electron-attachment-induced fragmentation of vapor-phase OsCl₄ into OsCl₃⁻ and neutral Cl; CCSD(T)//ωB97X-D3(BJ) (remark: not checked against measurements; a ground state's spin is unsure); thermochemical threshold energy at 0 K -0.33 eV
electron-impact ion-pair formation from gas-phase AsOI giving AsO⁺ and I⁻; B2GP-PLYP-D3(BJ)//ωB97X-D3(BJ) (remark: not checked against measurements); thermochemical threshold energy at 0 K 7.52 eV